[SCAN] MoIn2SbO8 [Cmmm]: net moment = 0.08 μB per atom
[MS-B86bl] K2Cd2STeSe [#8]: calculated band gap = 1.69 eV
[r2SCAN meta-GGA] YSb2O4Cl [#123]: bulk modulus = 85 GPa
[SevenNet-l3i5 (machine-learned potential)] NiRhCu3 [#44]: lowest optical phonon at the zone centre (negative if imaginary) = 74.52 cm⁻¹